## NiPd2Al3 (Cmmm), (010) surface
learned potential, on a structure that it relaxed and DFT didn't results
adsorption energy of C by a learned potential, which relaxed the structure: 3.65 eV
adsorption energy of CH3 by a learned potential, which relaxed the structure: 0.91 eV
adsorption energy of C less that of CH3 by a learned potential, which relaxed the structure: 2.74 eV

## CeIr (Cmcm)
r2SCAN+rVV10 results
density: 12.83 g/cm³
energy above competing phases: -71 meV/atom
cohesive energy: 6.79 eV/atom
states at Fermi level: 1.08 per eV per atom

## filled skutterudite NdPt$_4$Ge$_{12}$ (100)
r²SCAN results
surface energy: 1.0 J/m²

## BaCu$_2$Te$_2$ (Pnma), point defect H$_{i}$
the study of a defect (r2SCAN+rVV10, against HSE06's band edges) results
defect's formation energy in mid-gap, under the growth that favours it: 1.50 eV

## GdCu$_2$ (P6/mmm)
r²SCAN results
net moment: 0.0 μB per atom

## CaLu$_3$O$_2$N$_2$ (01$\bar{1}$8) (R$\bar{3}$m)
PBE results
work function: 2.5 eV

## dilute solid solution of lead in copper held at 300 °C and +1.5 GPa
PBEsol energies in the five-frequency model results
remark: positive pressure is hydrostatic tension
activation energy of the solute's diffusion: 1.57 eV

## crystal of GaP with zinc doping of 10^17.7 per cm³, thermally annealed at 475 °C following 475 °C growth at anion share 0.55 under hydrogen at 10^−1 bar
HSE (33% exact exchange) defect energies in mass action results
log10 of the holes per cm³: 17.61
supersaturation: -0.00345 eV

## Na$_2$CoIrS$_4$ (R$\bar{3}$m)
HSE06 results
calculated least direct gap: 1.69 eV

## TlPd2Se3 (P-3m1)
r2SCAN+rVV10 results
net moment: 0.0 μB per atom

## SrRhGa (P4/nmm)
r²SCAN results
energy of formation: -0.7 eV per atom

## YbGa$_5$ (105) (I4/mmm)
r2SCAN+rVV10 results
surface energy: 1.0 J/m²

## Co$_2$BeSi (Fm$\bar{3}$m)
LDA results
repulsion by spin fluctuations μₛ: 0.30

## ZnTe, doped with 10^19.45 cm⁻³ P, grown at 1000 °C with anion share 1
VASP (PBEsol) results
log10 of the holes per cm³: 19.67
acceptor level: 0.0447 eV
log10 of the compensating charge per cm³: 15.32
supersaturation: -0.0609 eV

## Cu$_2$PS$_3$ (C2/m)
r²SCAN results
density: 3.85 g/cm³
cohesive energy: 3.62 eV/atom

## Si: the Si(001) surface with 1 As, 2 B and 1 H added, structure a6395d
Our DFT code (PBEsol) results
energy from the start: -3.05 eV